First-principles data

formula & symmetry & system & theory & remark & result \\
\hline
beta-MgSO$_4$ & - & F dopant on an O site (F$_\text{O}$), site 4c at 0.12 0.25 0.77 & r²SCAN with HSE06 band edges & - & transition level ε(0/−1) measured from the VBM 4.14 eV; transition level ε(0/−1) measured down from the CBM 3.71 eV \\
A-type La$_2$O$_3$ & - & Ge dopant on a La site paired with an Y dopant on a La site (Ge$_\text{La}$–Y$_\text{La}$) & DFT-r2SCAN & Ge_La–Y_La(-1) has rearranged away from the named sites; the host may rearrange around Ge_La–Y_La(-1) & transition level ε(+1/−1) measured from the VBM 2.67 eV \\
NaLi$_3$SiO$_4$ & No. 88 & Si-site vacancy (V$_\text{Si}$) & r²SCAN with HSE06 band edges & further charges may be stable & transition level ε(−3/−4) measured from the VBM 4.54 eV; transition level ε(−3/−4) measured down from the CBM 1.94 eV \\
sodium copper hydride Na$_2$CuH$_3$ & No. 64 & Co dopant on a Cu site (Co$_\text{Cu}$) & DFT-HSE06 & - & transition level ε(+1/0) measured from the VBM 1.17 eV; transition level ε(+1/0) measured down from the CBM 2.48 eV; transition level ε(0/−1) measured from the VBM 3.01 eV; transition level ε(0/−1) measured down from the CBM 0.64 eV \\
β-Ca$_3$N$_2$ & - & interstitial N (N$_\text{i}$) & r²SCAN with HSE06 band edges & - & transition level ε(+1/0) measured from the VBM 1.13 eV; transition level ε(+1/0) measured down from the CBM 0.59 eV; transition level ε(0/−1) measured from the VBM 1.32 eV; transition level ε(0/−1) measured down from the CBM 0.39 eV \\
rutile GeO$_2$ & - & Ge-site vacancy paired with H at an interstitial site (V$_\text{Ge}$–H$_\text{i}$) & DFT-r2SCAN & v_Ge–H_i can rearrange into a lower defect & transition level ε(−2/−3) measured from the VBM 0.95 eV \\
calcium vanadium oxide Ca$_2$V$_2$O$_7$ & No. 12 & Cl dopant on an O site (Cl$_\text{O}$), site 2c at 0 0 0.5 & r²SCAN with HSE06 band edges & further charges may be stable & transition level ε(+1/0) measured from the VBM 3.39 eV; transition level ε(+1/0) measured down from the CBM 1.39 eV \\
TiO$_2$-II & - & N dopant on an O site (N$_\text{O}$) & r²SCAN with HSE06 band edges & further charges may be stable & transition level ε(+3/+1) measured from the VBM 1.70 eV; transition level ε(+3/+1) measured down from the CBM 2.50 eV; transition level ε(+1/−1) measured from the VBM 1.80 eV; transition level ε(+1/−1) measured down from the CBM 2.39 eV \\
yttrium tungsten nitride YWN$_3$ & No. 11 & O dopant on a N site (O$_\text{N}$), site 2e at 0.07 0.25 0.65 & DFT-HSE06 & further charges may be stable & transition level ε(+1/0) measured from the VBM 2.21 eV; transition level ε(+1/0) measured down from the CBM 0.18 eV \\
KZn4P3 & R-3m & K vacancy & DFT-HSE06 & - & transition level ε(0/−1) measured from the VBM 0.01 eV; transition level ε(0/−1) measured down from the CBM 1.19 eV \\
YZnAsO & No. 129 & O antisite on the As site (O$_\text{As}$) & DFT-HSE06 & - & transition level ε(+1/−1) measured from the VBM 0.76 eV; transition level ε(+1/−1) measured down from the CBM 1.04 eV \\
wurtzite GaN & P63mc & Al on Ga's site next to a vacancy of Ga & DFT-HSE06 & - & transition level ε(+1/0) measured from the VBM 0.71 eV; transition level ε(+1/0) measured down from the CBM 2.49 eV; transition level ε(0/−1) measured from the VBM 1.38 eV; transition level ε(0/−1) measured down from the CBM 1.82 eV; transition level ε(−1/−2) measured from the VBM 1.81 eV; transition level ε(−1/−2) measured down from the CBM 1.39 eV \\
ruthenium aluminum silicide Ru$_3$Al$_2$Si$_3$ & No. 2 & interstitial Al (Al$_\text{i}$) & DD-RSH-CAM & - & transition level ε(+3/+1) measured from the VBM 0.16 eV; transition level ε(+3/+1) measured down from the CBM 0.26 eV \\
Ag3SbSe4 & Pmn21 & Sb on Se's site, site 4b at 0.25 0.62 0.5 & r²SCAN+rVV10 with HSE06 band edges & - & transition level ε(+1/−1) measured from the VBM 0.36 eV; transition level ε(+1/−1) measured down from the CBM 0.51 eV \\
MgCN$_2$ & No. 166 & Cu at an interstitial site (Cu$_\text{i}$) & r²SCAN with HSE06 band edges & - & transition level ε(+1/−1) measured from the VBM 3.56 eV; transition level ε(+1/−1) measured down from the CBM 1.52 eV \\
Y$_6$SeO$_{12}$ & No. 148 & O-site vacancy (V$_\text{O}$), site 18f at 0.04 0.18 0.89 & DD-RSH-CAM & further charges may be stable & transition level ε(+2/0) measured from the VBM 2.99 eV; transition level ε(+2/0) measured down from the CBM 2.44 eV \\
vanadium oxide V$_2$O$_5$ & No. 63 & Mo dopant on a vanadium site (Mo$_\text{V}$) & DFT-HSE06 & - & transition level ε(+1/0) measured from the VBM 2.88 eV; transition level ε(+1/0) measured down from the CBM 0.82 eV \\
rock-salt MgO & - & Na dopant on a Mg site paired with a Na dopant on a Mg site (Na$_\text{Mg}$–Na$_\text{Mg}$) & DFT-r2SCAN & - & transition level ε(0/−1) measured from the VBM 0.20 eV; transition level ε(−1/−2) measured from the VBM 0.61 eV \\
La3AgSiS7 & P63 & Zr on La's site & DFT-HSE06 & further charges may be stable & transition level ε(+1/0) measured from the VBM 2.14 eV; transition level ε(+1/0) measured down from the CBM 0.65 eV \\
lithium hafnium fluoride Li$_2$HfF$_6$ & No. 162 & S dopant on a F site (S$_\text{F}$) & r²SCAN with HSE06 band edges & further charges may be stable & transition level ε(+3/+2) measured from the VBM 2.85 eV; transition level ε(+3/+2) measured down from the CBM 7.06 eV; transition level ε(+2/+1) measured from the VBM 3.21 eV; transition level ε(+2/+1) measured down from the CBM 6.69 eV; transition level ε(+1/0) measured from the VBM 4.08 eV; transition level ε(+1/0) measured down from the CBM 5.83 eV \\
zircon-type HfSiO$_4$ & - & N dopant on an O site paired with an O-site vacancy (N$_\text{O}$–V$_\text{O}$) & DFT-r2SCAN & the host may rearrange around N_O–v_O(+6); N_O–v_O(+6) may not be converged & transition level ε(+6/+3) measured from the VBM -0.39 eV \\
Ba$_3$P$_2$Se$_8$ & No. 14 & interstitial Se (Se$_\text{i}$) & DFT-HSE06 & - & transition level ε(+2/0) measured from the VBM 0.42 eV; transition level ε(+2/0) measured down from the CBM 1.62 eV; transition level ε(0/−2) measured from the VBM 1.66 eV; transition level ε(0/−2) measured down from the CBM 0.37 eV \\
stannite Ag$_2$CdSnS$_4$ & - & S-site vacancy (V$_\text{S}$) & DD-RSH-CAM & - & transition level ε(+2/0) measured from the VBM 0.61 eV; transition level ε(+2/0) measured down from the CBM 1.13 eV \\
Ruddlesden-Popper SrLa$_2$Al$_2$O$_7$ & - & vanadium dopant on an Al site & DFT-HSE06 & - & transition level ε(+2/+1) measured from the VBM 1.47 eV; transition level ε(+2/+1) measured down from the CBM 2.90 eV; transition level ε(+1/0) measured from the VBM 2.47 eV; transition level ε(+1/0) measured down from the CBM 1.91 eV \\
Ca2ThSi8O20 & I422 & F on O's site, site 16k at 0.11 0.26 0.92 & r²SCAN with HSE06 band edges & - & transition level ε(+1/−1) measured from the VBM 5.18 eV; transition level ε(+1/−1) measured down from the CBM 1.61 eV \\
CaZr(SO$_4$)$_3$ & No. 161 & H at an interstitial site (H$_\text{i}$) & r²SCAN with HSE06 band edges & - & transition level ε(+1/−1) measured from the VBM 4.09 eV; transition level ε(+1/−1) measured down from the CBM 1.82 eV \\
Ca2MgO3 & P-3m1 & Co on Mg's site & DFT-HSE06 & - & transition level ε(+2/+1) measured from the VBM 0.04 eV; transition level ε(+2/+1) measured down from the CBM 5.69 eV; transition level ε(+1/0) measured from the VBM 1.21 eV; transition level ε(+1/0) measured down from the CBM 4.52 eV; transition level ε(0/−1) measured from the VBM 4.25 eV; transition level ε(0/−1) measured down from the CBM 1.48 eV \\
kesterite-type Cu$_2$ZnSnS$_4$ & - & Mg dopant on a Cu site (Mg$_\text{Cu}$), site 2c at 0 0.5 0.25 & DFT-HSE06 & - & transition level ε(+1/0) measured from the VBM 1.29 eV; transition level ε(+1/0) measured down from the CBM 0.02 eV \\
zinc-blende GaP & F-43m & P vacancy & DD-RSH-CAM & further charges may be stable & transition level ε(−2/−3) measured from the VBM 2.23 eV; transition level ε(−2/−3) measured down from the CBM 0.09 eV \\
zinc vanadium oxide Zn$_4$V$_2$O$_9$ & No. 4 & Al dopant on a Zn site (Al$_\text{Zn}$), site 2a at 0.28 0.7 0.39 & DFT-HSE06 & further charges may be stable & transition level ε(+1/0) measured from the VBM 2.72 eV; transition level ε(+1/0) measured down from the CBM 1.27 eV \\
half-Heusler HfCoSb & - & Te dopant on a Sb site (Te$_\text{Sb}$) & r²SCAN with HSE06 band edges & further charges may be stable & transition level ε(+1/0) measured from the VBM 1.44 eV; transition level ε(+1/0) measured down from the CBM 0.03 eV \\
lithium praseodymium oxide LiPrO$_2$ & No. 14 & N dopant on an O site (N$_\text{O}$), site 4e at 0.41 0.24 0.98 & r²SCAN with HSE06 band edges & 4f levels left out & transition level ε(+3/+2) measured from the VBM 0.73 eV; transition level ε(+3/+2) measured down from the CBM 4.23 eV; transition level ε(+2/0) measured from the VBM 1.24 eV; transition level ε(+2/0) measured down from the CBM 3.72 eV; transition level ε(0/−1) measured from the VBM 2.02 eV; transition level ε(0/−1) measured down from the CBM 2.94 eV \\